Formula & Space group & System & Functional & Result \\
\hline
(011) Nb3N surface & Pnma & - & DFT-r2SCAN & specific surface energy 2.7 J/m2 \\
zincblende BeTe & - & Sn atom occupying a Te lattice site & r2SCAN, against HSE06's band edges & donor level below the CBM 2.17 eV; acceptor ionization energy ΔE_A from the valence band edge 1.34 eV; deepest defect level measured from the nearest band edge 1.34 eV \\
(301) Ga2Pt4Ca surface & P42/mnm & - & DFT-PBEsol & specific surface energy 1.5 J/m2 \\
Cu2RhTi & I4/mmm & - & r2SCAN+rVV10 & magnetic moment per atom 0.0 μB/atom \\